| crystal | symmetry | system | method | result |
|---|---|---|---|---|
| trigonal As₂Ga₃N | P3m1 | - | GGA-PBE | density 5.258 g/cm³; mean distance to the nearest neighbour 2.232 Å; lattice constant a 3.808 Å; lattice constant c 9.382 Å; mean distance from the N site to its 4 nearest neighbours 2.184 Å |
| monoclinic CoRuSi₈Zr₂ | P2/m | under an applied pressure of 2.5 GPa | GGA-PBE | density 4.921 g/cm³; mean distance to the nearest neighbour 2.418 Å; mean distance from the Zr site to its 8 nearest neighbours 2.792 Å |
| rhombohedral C₃Si₃Sn₂Ta₂ | R3m | - | rev-vdW-DF2 | density 7.799 g/cm³; mean distance to the nearest neighbour 2.151 Å; lattice constant a 3.130 Å; lattice constant c 54.18 Å; mean distance from the Ta site to its first shell of neighbours 2.710 Å |
| hexagonal ordered AlSe₀.₂₅S₀.₇₅ | P6̄m2 | - | PBE+D3(BJ) | density 2.651 g/cm³; mean distance to the nearest neighbour 2.348 Å; lattice constant a 3.592 Å; lattice constant c 31.73 Å |